Computed values

BLYP gives Al3AsSb2 (P3m1) (remark: doubtful: the gap is so narrow that the bands may be inverted) an average electron effective mass of 0.06 m0. LDA gives InCuHf (P6<sub>3</sub>mc) a density of states within about 0.2 eV of the Fermi energy of 0.260 states/eV per atom.